DFT results

With r²SCAN molecular dynamics, we obtain for a recoiling N atom in Si2N2O (sinoite structure, axes c < b < a, bonded to 3 Si, 200-atom cell at 0 K, kicked about 3° off [001], 63° from pointing at a bonded neighbour, on a line that passes 0.2 Å from the N atom 4.8 Å ahead, one trajectory after a recoil of 61.6 eV) a kinetic energy of the primary knock-on atom at 293.65 fs of 0.39 eV and a kinetic energy of the primary knock-on atom at 437.34 fs of 0.03 eV.